DFT results

monoclinic ZrO2 (P21/c), Cl on O's site next to interstitial O, charge -2, spin 1/2, on the O site with 3 Zr at a mean 2.09 Å, about C1 symmetry, nucleus: Zr with 6 O at 2.11 to 2.28 Å and 1 Cl at 2.48 Å, with the most spin by DD-PBE0 on HSE06 geometries (remark: hardly checked against measurements for such a metal; the orbital term is left out, and may be large; the isotropic part lacks core polarization) → Zr-91 spin-dipolar hyperfine constant A_dip (A∥ = A_iso + 2A_dip) 11.1 MHz